Computed values

Within N12, the (100) facet of H2MnOCl2 (Pnma) (13.3 Å film) is found to have an EA of 4.00 eV. Within HISS, the (100) facet of ReCr2O6 (P42/mnm) (9.0 Å film) (remark: doubtful: the cells may be in different spin or electronic states, so their differences needn't come from the stated change) is found to have an EA of 6.30 eV. Within HSE06, the (110) facet of MgCdS2 (Pmc21) (14.1 Å film) is found to have an EA of 3.60 eV. The (10-11) facet of Li6UO6 (R-3m) (15.5 Å film) was studied in TASK, where its EA equals 2.01 eV. Within MVS, a (100) slab of TlHF2 (about 9 Å thick (on the ordered crystal's own axes), with Br for the outermost F) is found to have an EA of 4.45 eV. Within PBEsol, the (110) facet of Cs4TlCl5 (I4) (7.6 Å film) is found to have an EA of 0.94 eV. Within r²SCAN+rVV10, the (001) facet of orthorhombic CaZrO3 (Pnma) (5.6 Å film) is found to have an EA of 2.03 eV. The (110) facet of YAgSnTe3 (P21/m) (7.6 Å film) was studied in PBEsol, where its EA equals 3.97 eV. Within HISS, the (100) surface of CdHg2Zn2Se5 (I-4m2) (6.3 Å film) is found to have an EA of 4.00 eV. Within vdW-DF3-opt1, a two-dimensional crystal of Al2Te5 (C2/m) (3 layers) is found to have an EA of 3.93 eV. The (100) surface of TaVO5 (P4/n) (13.6 Å film) was studied in sX-LDA, where its EA equals 5.82 eV. The (11-20) facet of K3LaBr6 (R-3) (12.4 Å film) was studied in PBEsol, where its EA equals 3.03 eV. The (100) facet of K3F2Br (Immm) (6.4 Å film) was studied in r2SCAN, where its EA equals 0.99 eV. A two-dimensional crystal of Ga6Te5Se (Cm) (1 layer) was studied in rVV10 (remark: doubtful), where its EA equals 3.96 eV. Within N12-SX, the (010) facet of NaAlAsO4F (C2/c) (8.5 Å film) is found to have an EA of 3.53 eV. Within rVV10, a two-dimensional crystal of HfZrS2Se2 (P21/m) (2 layers) is found to have an EA of 5.30 eV.